DFT results

The reaction O-H* + MoOF4 → O-MoF4(OH)* on a-SiO2 with a surface OH coverage of 4.1 per nm² (surface cell area 1.45 nm², p = 10 Pa) was studied in transition-state theory on HSE06-D3(BJ)//r2SCAN+rVV10 (remark: r2SCAN+rVV10 missed its lab check on sticking probabilities; one patch of a glass that a learned potential made; the product can fall back, so it assumes a further step that takes 1 s; the slab has a lower form; with estimated vibrations), where its log10 of the net rate per site in s⁻¹ at 150 °C, ignoring competing reactions equals -11.3, its log10 of the net rate per site in s⁻¹ at 250 °C, ignoring competing reactions equals -11.8, its log10 of the net rate per site in s⁻¹ at 350 °C, ignoring competing reactions equals -12.2 and its log10 of the net rate per site in s⁻¹ at 450 °C, ignoring competing reactions equals -12.4.